1. a Si vacancy near the interface of nitrided SiO2 on 4H-SiC(11-20), 2.2 Å into the 4H-SiC from interface 1: HISS (remark: one site in one model; a metastable level in HSE06; the defect moves or rebonds away from this site; includes a wider rearrangement of the stack; a broken-symmetry spin state; the same calculation in HSE06 missed its lab check) (0/-1) charge transition level above the VBM of 4H-SiC 2.56 eV